{"compound": "Ba₂Ge", "space_group": "Pnma", "method": "r2SCAN meta-GGA", "modulus of elasticity in shear [GPa]": 12, "Young's modulus [GPa]": 32}